First-principles data

transition-state theory on ωB97M-V//r2SCAN+rVV10 gives the reaction MoO2Br* + H2 → MoHOBr(OH)* on a-SiO$_2$ (4.1 OH/nm²) bearing O-MoO$_2$Br* from O-H* + MoO$_2$Br$_2$ → O-MoO$_2$Br* + HBr (1.45 nm² cell, gas at 10 Pa) (remark: not checked against measurements; a lower path may exist; one patch of a glass that a learned potential made; the product can fall back, so it assumes a further step that takes 1 s; the slab has a lower form; with estimated vibrations) a common logarithm of the net per-site reaction rate in s⁻¹ at 150 °C, competition from other reactions ignored of -14.9, a common logarithm of the net per-site reaction rate in s⁻¹ at 250 °C, competition from other reactions ignored of -11.6, a common logarithm of the net per-site reaction rate in s⁻¹ at 350 °C, competition from other reactions ignored of -10.9 and a common logarithm of the net per-site reaction rate in s⁻¹ at 450 °C, competition from other reactions ignored of -11.0.
transition-state theory on r2SCAN+rVV10 gives the reaction N-H* + Ru(dmpd)2 → N-Ru(dmpd)* + Hdmpd (Ru(dmpd)2 = bis(2,4-dimethylpentadienyl)ruthenium) at a full inhibitor layer of acetylacetone (enol) (bound by Hacac + NH2* → C5H7O2* + NH3; 3.4 per nm²) on a-Si$_3$N$_4$ with 4.3 NH$_2$/nm² and 4.3 NH/nm² (1.16 nm² cell, gas at 10 Pa) (remark: not checked against measurements; from a constrained structure, not a true saddle; its edge-sharing tetrahedra may be unusually reactive; one patch of a glass that a learned potential made; the final products' energy is unknown; the slab has a lower form; with estimated vibrations) a common logarithm of the net per-site reaction rate in s⁻¹ at 150 °C, competition from other reactions ignored of -109.5, a common logarithm of the net per-site reaction rate in s⁻¹ at 250 °C, competition from other reactions ignored of -89.0 and a common logarithm of the net per-site reaction rate in s⁻¹ at 350 °C, competition from other reactions ignored of -75.0.